According to r²SCAN on r²SCAN+rVV10 geometries, an N atom (in C4H12NOSi; bonded to 2 C and Si; accepting an H bond from O) of the adsorbed product of the step O-SiMe2(NMe2)* + N2O → O-SiMe(NMe2)(OMe)* + N2 (earlier: SiMe2(NMe2)2 binds at O-H and loses NMe2 as HNMe2) on α-cristobalite SiO2(101) surface with 4.9 single silanol groups per nm² (coverage 0.61 per nm²) (remark: the product may have lower forms) has an atoms-in-molecules (AIM) charge on N in the ground state of -1.54 e, a final-state Bader charge of N, including the core-hole charge of -1.32 e and a ΔN_Bader of the adsorbate (core-hole state minus ground state, overestimates charge transfer) of 0.12.
According to r2SCAN, Tc on Si's site in beta-Si3N4 (P63/m) (charge -1, atom: N with 2 Si at 1.68 to 1.69 Å and 1 Tc at 1.88 Å, 1.9 Å from the defect) has a QTAIM atomic charge of N in the ground state of -1.97 e and a Δq_Bader(N) relative to the pristine bulk of 0.34 e.
According to r2SCAN, a Si-on-Al substitution (Si_Al) in aluminum nitride (AlN) (charge +1) has an avg. Bader charge (4 N sites, 1.8 Å from defect center) of -2.38 e, an avg. Bader charge (12 Al sites, 3.1 Å from defect center) of 2.40 e and a q_Bader(N) for one atom 3.1 Å from the defect center of -2.39 e.
At the r²SCAN on r²SCAN+rVV10 geometries level, an N atom (in C5H15N2Si; bonded to 2 C and Si, and to Mo of the surface) of reacted SiMe2(NMe2)2 (split into C5H15N2Si (on Mo) and CH3 (on Mo)) on bare Mo(110) (coverage 0.89 per nm²) (remark: other products may be lower) shows an atoms-in-molecules (AIM) charge on N in the ground state of -1.47 e, a final-state Bader charge of N, including the core-hole charge of -1.32 e and a ΔN_Bader of the adsorbate (core-hole state minus ground state, overestimates charge transfer) of 0.58.
According to r²SCAN on r²SCAN+rVV10 geometries, an N atom (in C6H18HfN3; bonded to 2 C and Hf, and to Ti of the surface; one of 2 alike) of the adsorbed product of the step Hf(NMe2)4 → Hf(NMe2)3* + NMe2* on clean TiN(100) surface (coverage 0.86 per nm²) (remark: the program warned about the relaxation's electronic state; the product may have lower forms; the hole is probably overscreened in this small cell) has a final-state Bader charge of N, including the core-hole charge of -1.22 e and a ΔN_Bader of the adsorbate (core-hole state minus ground state, overestimates charge transfer) of 0.64.
At the r2SCAN level, the B–As complex (B_Ga–As_N) in gallium(III) nitride (GaN) (charge 0) shows an avg. Bader charge (3 N sites, 2.1 Å from defect center) of -1.74 e, an avg. Bader charge (2 Ga sites, 2.8 Å from defect center) of 1.40 e, a q_Bader(Ga) for one atom 2.9 Å from the defect center of 1.42 e, a q_Bader(Ga) for one atom 3.0 Å from the defect center of 1.61 e, an avg. Bader charge (4 Ga sites, 3.2 Å from defect center) of 1.61 e and a q_Bader(N) for one atom 3.2 Å from the defect center of -1.61 e.